Computed values

amorphous indium-zinc oxide (1:2 In:Zn), Zn atom (with a share of the trapped electrons; neighbours O at 1.87, 1.89 and 1.89 Å; nearest metal Zn at 2.91 Å; 2.4 Å from the defect) at an O vacancy (charge 0; the missing O was bonded to 2 In and 2 Zn; nearest metals In at 1.5 Å, Zn at 1.9 Å, Zn at 2.4 Å, In at 2.5 Å and Zn at 2.9 Å) | HSE06 on r2SCAN geometries (remark: such values missed their lab check; a learned potential made the glass; includes a lasting rearrangement of the glass) | ⁶⁷Zn quadrupolar coupling constant C_Q 51.8 MHz | quadrupole asymmetry parameter η 0.17
B4 zinc oxide, N dopant on an O site complexed with H at an interstitial site, net spin moment: 1 μB for charge +3, 0 μB for charge +2 | HISS (remark: one charge is never the lowest (negative U); the pair isn't bound at some charges; such barriers missed their lab check, and real ones can be far lower) | activation barrier for capture of an electron at charge +3, Marcus model 0.32 eV | classical hole capture barrier at charge +2 from the configuration coordinate diagram 0.08 eV | Eb (Marcus), hole capture, q = +2 0.08 eV
polar orthorhombic (Pca21) ZrO2 with Mg on 3.12% of the cation sites, compensating vacancies on 1.56% of the O sites and uncompensated vacancies on 1.56% of the O sites, stress-free, one quasi-random Zr31MgO62 cell | LDA (remark: not checked against measurements) | polycrystalline bulk modulus in the Hill approximation 215 GPa | shear modulus (Voigt–Reuss–Hill average) 99 GPa
carbon (Fd3̄m, #227), Be substitutional, charge +1, spin 3/2, about Td symmetry, nucleus: C with 4 C at 1.54 Å, 4.36 Å from the atom with the most spin, mean of 12 alike | HSE06 | ¹³C hyperfine tensor eigenvalue with the smallest absolute value -0.76 MHz | middle principal component of the carbon-13 HFC tensor (ordered by magnitude) -1.45 MHz | largest-magnitude principal value of the ¹³C hyperfine tensor -1.46 MHz | core contribution to A_iso(¹³C) -0.09 MHz
EtOH adsorbed on bare Ru(10-10), coverage 1.09 per nm², intact | vdW-DF2 | minimum O-Ru distance between adsorbate O and surface Ru 2.32 Å
MoOI₃–MoSi₂(110) adsorption system (tetragonal substrate, molybdenum/silicon surface termination) | r2SCAN+rVV10//rev-vdW-DF2 (remark: the same calculation in rev-vdW-DF2 missed its lab check) | energy of adsorption (negative = exothermic) -5.56 eV | formation energy ΔEf with respect to solid molybdenum and gaseous HI, H₂O and H₂ -6.39 eV
rutile (titanium dioxide), Rh dopant on a Ti site, charge 0, spin 1/2, about C2h symmetry, nucleus: Ti with 6 O at 1.92 to 1.99 Å, 3.58 Å from the atom with the most spin, mean of 4 alike | PBEsol on HSE06 geometries (remark: hardly checked against measurements for such a metal) | A_iso(⁴⁷Ti) 0.76 MHz | A_dip(⁴⁷Ti) (A∥ = A_iso + 2A_dip) -0.09 MHz
amorphous In-Ga-Zn oxide (In:Ga:Zn = 10:1:1), In atom (neighbours O at 2.08, 2.10, 2.16 and 2.17 Å; H at 1.89 Å; nearest metal Ga at 3.22 Å; 1.89 Å from the defect) at two interstitial H from a split H2 (charge 0; as one H on metal and a hydroxyl; the metals nearest to either H are In at 1.9 Å, In at 2.0 Å, In at 2.5 Å, In at 2.6 Å and In at 2.7 Å) | HSE06 on r2SCAN geometries (remark: such values missed their lab check, which had only other elements; a learned potential made the glass; the sign means little, as η is near 1) | ¹¹⁵In quadrupolar coupling constant C_Q 216 MHz | quadrupole asymmetry parameter η 0.95
amorphous In-Ga-Zn-O (In:Ga:Zn = 1:4:1), O atom (bonded to 1 In, 1 Ga and 1 Zn at 1.82 to 2.12 Å), pristine structure from quench run 8 | r2SCAN with semicore states (remark: such values missed their lab check; a learned potential made the glass) | ¹⁷O quadrupolar coupling constant C_Q 5.23 MHz
HF-induced splitting of SiH₂(OH)-GeH₃ (SiGe model cluster) at its Si–Ge bond with H₃O⁺ as co-reactant under aqueous conditions, microsolvated by 3 additional H2O, c(preassociated etchant) = 1 mol/L, associative path | LC-ωPBE-D3(BJ)/SMD//B3LYP-D4 (remark: this method missed its lab check; the change with temperature is unreliable; ωB97M-V's barriers for Ge and SiGe are far above those from measured etch rates) | log10 of the reaction rate per bond in 1/s from the Eyring equation at 80 °C with the preassociated etchant complex at 1 M -3.8
tungstenite (tungsten disulfide) (P6₃/mmc, #194), H at an interstitial site, M_tot = 0 μ_B at q = +1, M_tot = 1 μ_B at q = 0, metastable state at q = +1 | HSE06 (remark: such values missed their lab check) | Franck–Condon relaxation energy in charge state +1 after a vertical transition from charge state 0 0.70 eV
amorphous Ga-Zn oxide (Ga:Zn = 2:1), Zn atom (bonded to 4 O; 3.74 Å from the defect) at interstitial H (charge +1; as a hydroxyl; nearest metals Ga at 2.4 Å, Zn at 2.5 Å, Ga at 2.6 Å, Ga at 3.0 Å and Ga at 3.1 Å) | r2SCAN (remark: not checked against measurements; a learned potential made the glass; without the cell's charged background, about 0.2 eV higher per unit of positive charge; with the core hole its sign may differ) | initial-state Zn 1s core-level binding energy shift relative to the Zn average in the defect-free film 0.06 eV | Zn 1s binding energy shift without final-state effects, relative to the same atom in the absence of the defect -0.02 eV